rev-vdW-DF2 predicts that RuOF4 on Al/Ru(0001) at an Al precoverage of 13.8 atoms/nm² (cell cross-section 1.02 nm^2) (remark: an adsorbed state may be short-lived; it may split as it lands) has a shortest adsorbate-to-substrate Ru–Al bond distance of 2.62 Å, a shortest adsorbate-to-substrate F–Al bond distance of 1.76 Å, a shortest adsorbate-to-substrate O–Al bond distance of 1.82 Å, a longest Ru–F bond in the adsorbed species of 2.26 Å and a ruthenium–oxygen bond length in the adsorbate of 2.04 Å.